Simulation summary

crystal; space group; case; theory; electron effective mass [electron masses]
perovskite CdSnO3; -; +0.75% uniaxial strain along [010]; PBE; 0.14
Si2GeN4; P21/m, #11; -1% uniaxial strain along [010]; GFN1-xTB (tight binding); 0.97
ordered Ba0.5Sr0.5TiO3; Cm, #8; -; r2SCAN; 0.82
MgSnS2; P4/nmm, #129; -; rVV10; 0.54
SiBr4; P21/c; -; r²SCAN+D3(BJ); 0.73
YLuO3; P-3m1; on the lattice of LaLuO3; PBEsol; 0.38
ordered W0.5Mo0.5Se2; P-6m2, #187; +1.6% biaxial strain in the (0001) plane, other dimensions held; TASK; 0.76
ordered In0.5Ga1.5O3; Cm, #8; at 1.5 GPa; LDA; 0.21